Simulation summary

formula; symmetry; functional; result; lab value
Ta2NbB6; P6/mmm; DFT (PBEsol); "density 10.59 g/cm³; energy above competing phases 20 meV/atom; states at Fermi level 0.35 per eV per atom"; -
Bi2TeS2; P321; rev-vdW-DF2; "density 6.71 g/cm³; energy above competing phases 32 meV/atom"; -
orthorhombic titania; No. 63; DFT (r2SCAN); "density 3.40 g/cm³; cohesive energy 6.69 eV/atom"; "TiO2 (rutile, P42/mnm): cohesive energy 458 kcal/mol; TiO2 (α): density 4.14 g/cm³"
triclinic Ir3O7; No. 2; DFT (r2SCAN); "density 10.48 g/cm³; energy above competing phases 78 meV/atom; cohesive energy 4.90 eV/atom; states at Fermi level 0.44 per eV per atom"; -
tetragonal Bi2AgCa; No. 129; r2SCAN+rVV10; "density 8.79 g/cm³; energy above competing phases 44 meV/atom; cohesive energy 3.05 eV/atom; states at Fermi level 0.44 per eV per atom"; -
hexagonal Al26YB54; No. 191; DFT (r2SCAN); "density 3.27 g/cm³; energy above competing phases 47 meV/atom; cohesive energy 5.38 eV/atom; states at Fermi level 0.13 per eV per atom"; -
tetragonal Al20Sr5BaSi4; No. 123; DFT (r2SCAN); "density 3.12 g/cm³; energy above competing phases 38 meV/atom; cohesive energy 3.64 eV/atom; states at Fermi level 0.32 per eV per atom"; -
tetragonal TlScAs2O8; No. 119; r2SCAN+rVV10; "density 6.00 g/cm³; energy above competing phases 29 meV/atom; cohesive energy 4.76 eV/atom"; -
tetragonal AlMn6Si; No. 123; DFT (r2SCAN); "density 6.30 g/cm³; energy above competing phases 1 meV/atom; cohesive energy 3.69 eV/atom; states at Fermi level 0.55 per eV per atom"; -
Ni2Pd3Pt; P4/mmm; DFT (r2SCAN); "density 12.79 g/cm³; energy above competing phases 4 meV/atom; cohesive energy 4.60 eV/atom; states at Fermi level 0.97 per eV per atom"; -
monoclinic PtY2LuC; No. 12; DFT (r2SCAN); "density 8.79 g/cm³; cohesive energy 5.94 eV/atom; states at Fermi level 0.515 per eV per atom"; -
tetragonal Pt9WMg2; No. 123; DFT (r2SCAN); "density 18.11 g/cm³; energy above competing phases -5 meV/atom; cohesive energy 5.74 eV/atom; states at Fermi level 0.60 per eV per atom"; -
orthorhombic GaNbTi3Ge7; No. 44; DFT (r2SCAN); "density 6.99 g/cm³; energy above competing phases 35 meV/atom; cohesive energy 4.60 eV/atom; states at Fermi level 0.25 per eV per atom"; -
orthorhombic GaZn2CuTe4; No. 17; DFT (r2SCAN); "density 5.75 g/cm³; energy above competing phases 5 meV/atom; cohesive energy 2.80 eV/atom"; -
cubic bismuth(III) oxide; No. 227; r2SCAN+rVV10; "density 8.85 g/cm³; energy above competing phases 48 meV/atom; cohesive energy 4.03 eV/atom"; "Bi2O3 (P21/c): cohesive energy 3.61 eV per atom (heats of formation); Bi2O3 (monoclinic, P21/c): density 9200 kg/m³"
tetragonal BeCN2; No. 98; DFT (r2SCAN); "density 1.43 g/cm³; energy above competing phases 425 meV/atom; cohesive energy 5.42 eV/atom"; -
δ-Sb2Te; -; r2SCAN+D4; "density 6.41 g/cm³; energy above competing phases 7 meV/atom; states at Fermi level 0.05 per eV per atom"; -
cubic Pd6La2Si; No. 225; DFT (r2SCAN); "density 9.24 g/cm³; energy above competing phases 17 meV/atom; cohesive energy 5.01 eV/atom; states at Fermi level 0.23 per eV per atom"; -
thortveitite-type Mg2As2O7; C2/m; r2SCAN+rVV10; "density 4.00 g/cm³; energy above competing phases 7 meV/atom; cohesive energy 4.79 eV/atom"; density 4.004 g/cm³ (thortveitite type, X-ray density)
rhombohedral Pb2Zr3C2; No. 166; DFT (PBEsol); "density 9.36 g/cm³; energy above competing phases 75 meV/atom; states at Fermi level 0.33 per eV per atom"; -
Hf5Sb3; I4/mcm; DFT (r2SCAN); "density 12.15 g/cm³; cohesive energy 5.42 eV/atom; states at Fermi level 0.817 per eV per atom"; -
hexagonal YTeF; No. 187; r2SCAN+rVV10; "density 6.25 g/cm³; energy above competing phases 50 meV/atom; cohesive energy 5.48 eV/atom"; -
monoclinic BaRa2K2O4; No. 12; DFT (r2SCAN); "density 5.59 g/cm³; energy above competing phases 16 meV/atom; cohesive energy 4.11 eV/atom"; -
BaZr2N3; P-3m1; DFT (r2SCAN); "density 6.88 g/cm³; energy above competing phases 58 meV/atom; cohesive energy 6.25 eV/atom; states at Fermi level 0.22 per eV per atom"; -
monoclinic Cu11O12; No. 12; r2SCAN+U+rVV10; "density 6.09 g/cm³; energy above competing phases 52 meV/atom; states at Fermi level 0.09 per eV per atom"; -
monoclinic NdTlP2S7; No. 14; r2SCAN+rVV10; "density 3.96 g/cm³; energy above competing phases -19 meV/atom"; -
orthorhombic zirconium molybdate; No. 31; DFT (r2SCAN); "density 3.42 g/cm³; energy above competing phases 8 meV/atom; cohesive energy 6.13 eV/atom"; ZrMo2O8 (monoclinic, C2/c): density 4.771 g/cm³ (powder, X-ray density, X-ray diffraction)
orthorhombic SnHfO4; No. 65; r2SCAN+rVV10; "density 8.15 g/cm³; cohesive energy 6.47 eV/atom"; -
monoclinic V5Ag8K2Rb5O20; No. 5; r2SCAN+rVV10; "density 5.02 g/cm³; cohesive energy 4.61 eV/atom"; -
trigonal Ta7Li2C6N2; No. 164; DFT (r2SCAN); "density 12.75 g/cm³; energy above competing phases 23 meV/atom; cohesive energy 7.48 eV/atom; states at Fermi level 0.26 per eV per atom"; -
KSrZnSiC6; P-6m2; DFT (r2SCAN); "density 3.08 g/cm³; energy above competing phases 36 meV/atom; cohesive energy 5.60 eV/atom; states at Fermi level 0.22 per eV per atom"; -
tetragonal Li2SiN2; No. 122; DFT (r2SCAN); "density 2.57 g/cm³; energy above competing phases 47 meV/atom; cohesive energy 4.55 eV/atom"; -